DFT results

When a substitutional Pb impurity at the Sc site (PbSc) in AuScO2 (space group R-3m, rhombohedral) (1 in 7) is calculated with GGA-PBE (remark: doubtful), the total magnetic moment per cell is 1 μB.

We ran GGA-PBE on a (100)-oriented surface of WReCo2P2 (space group Pmn21, orthorhombic) (7.6 Å film) and found that its surface energy γ is 2.37 J/m^2.

We ran GGA-PBE on Mg5CdSSe2Te3 (space group Cm, monoclinic) and found that its ρ is 3.688 g/cc, its nearest-neighbor distance averaged over all atoms is 2.621 Å, its length of lattice vector a is 16.24 Å, its lattice constant b is 4.423 Å, its length of lattice vector c is 10.48 Å and its cell angle beta (conventional cell) is 105.3 °.

We ran GGA-PBEsol on ordered In0.4Ga0.6P0.4Sb0.6 (space group Imm2, orthorhombic) and found that its volume is 27.0 Å^3/atom.

When a neutral Se monovacancy (VSe) in a sheet of Hf3S4Se2 (27-atom cell) is calculated with GGA-PBEsol (remark: doubtful: the k-mesh, or the interpolation on it, may be too coarse), the electron work function is 4.91 eV.

When the (110) surface of B2 NiAl (space group Pm-3m) (16.4 Å film) is calculated with optB88-vdW, the density of states N(E) averaged over approximately EF ± 0.2 eV is 0.487 states/eV per atom.

When the (0001) surface of In (space group P63/mmc) (5.5 Å film) is calculated with revPBE, the density of states N(E) averaged over approximately EF ± 0.2 eV is 0.727 states/eV per atom.

When a substitutional Ge impurity at the In site (GeIn) in ordered In0.5AlGa0.5O3 (space group R3, rhombohedral) (1 in 4) is calculated with GGA-PBE, the substitution energy is 1.54 eV.